Simulation summary

With optB88-vdW//rev-vdW-DF2, we obtain for the reaction cyclo[C(C(C)(CH2))CHCHC(CO)CHCH]* → cyclo[C(CC)CHCHC(CO)CHCH]* + CH2* on Ru(10-11) (remark: not checked against measurements) a reaction energy relative to isolated adsorbed species, without coadsorbate interactions of 0.20 eV. With optB88-vdW//r2SCAN+rVV10, we obtain for the reaction MoO2Cl2 → MoOCl2* + O* at a full inhibitor layer of 1-hexyne (bound by BuCCH → C6H9* + ½ H2; 5.9 per nm²) on bare (110) face of molybdenum (surface cell area 1.54 nm²) (remark: not checked against measurements; the inhibitors move aside, over an unknown barrier) an energy change of reaction from isolated reactants to adsorbed products of -1.19 eV.